First-principles data

HSE06+D3(BJ) predicts that an O vacancy near the interface of amorphous HfO2 on monolayer WS2 (3.2 Å into the amorphous HfO2 from interface 1, at a site bonded to 3 Hf) (remark: one site in one model; one charge is only metastable; this method missed its lab check) has a Fermi level at the +1/0 charge-state crossover, relative to the monolayer WS2 VBM of 2.64 eV, a transition level below conduction band of monolayer WS2 (+1/0) of -0.58 eV, a defect level (+1/0) above E_V of a-HfO2 of 3.92 eV and a CTL (+1/0) depth below the a-HfO2 CBM of 1.63 eV.